Calculated properties

ordered Cd0.5Mg0.5O (space group No. 166)
functional: PBEsol
arithmetic mean of the Voigt and Reuss shear moduli: 70.32 GPa
Young's modulus (Voigt–Reuss–Hill average): 182.2 GPa
ν (Hill average): 0.295
longitudinal sound speed in the polycrystalline material: 6.209 km s⁻¹
transverse acoustic velocity vT in polycrystalline form: 3.345 km s⁻¹
Debye temperature from elastic constants: 497.7 K

YGa2Al3N6 (space group No. 8)
functional: PET-OMat-S (machine-learned potential)
arithmetic mean of the Voigt and Reuss shear moduli: 78.41 GPa
Young's modulus (Voigt–Reuss–Hill average): 202.2 GPa
ν (Hill average): 0.289
longitudinal sound speed in the polycrystalline material: 7.681 km s⁻¹
transverse acoustic velocity vT in polycrystalline form: 4.184 km s⁻¹
Debye temperature from elastic constants: 604.4 K